Calculated properties

Compound; Space group; System; Theory; Remark; Result
ZrNb2Al; #123; tin atom occupying an aluminum lattice site (SnAl), on 1 of 8 sublattice sites; PET-OMat-S (machine-learned potential); -; ΔE_sub 0.04 eV
RuIr3O8; R-3; neutral Ru-on-Ir antisite, 24-atom cell, from the pure elements; GGA-PBEsol; -; ΔE_f -0.83 eV
Ga5As4Sb; #82; zinc atom occupying a gallium lattice site (ZnGa) (next to 4 As), on 1 of 20 sublattice sites; r2SCAN+rVV10; doubtful: it includes the strain energy of another functional's geometry; ΔE_sub 0.56 eV
YNb2O6; #12; -; GGA-PBEsol; -; V/N 13.4 A^3/atom
Pt2B; P63/mmc; Ti substituting for Pt, 1 in 16; r²SCAN; -; D(E) averaged from about 0.4 eV below to about 0.4 eV above E_F 0.468 states/eV per atom
GeAs2Te4; #166; sheet, 2-layer slab; TASK; -; electron affinity 3.97 eV
Ir4CuAuZn6; #12; -; r²SCAN; -; E_form -0.22 eV per atom
HfV2O7; #205; bismuth atom occupying a vanadium lattice site (Bi_V), on 1 of 8 sublattice sites; GGA-PBEsol; -; "cell length a 8.907 Å; avg. dopant–NN distance (4 neighbors) 1.976 Å; per-atom volume change ΔV/V_0 0.980 %"
SnS; P212121; (010) surface, 14.8 Å film; GGA-PBEsol; -; surface energy 0.35 J/m^2
BaZnSn2; #15; copper atom occupying a zinc lattice site (CuZn), on 1 of 8 sublattice sites; r2SCAN+D3(BJ); -; ΔE_sub 0.10 eV
Ta2Nb4C3N3; P-3m1; O substituting for N (next to 6 Ta), 1 in 12; GGA-PBEsol; -; ΔE_sub -1.11 eV
La3TiAl2O9; #65; neutral oxygen vacancy (VO) (site 2 of 4), 30-atom cell, chemical potentials of the pure elements; MACE-MPA-0 (machine-learned potential); -; ΔE_f 6.66 eV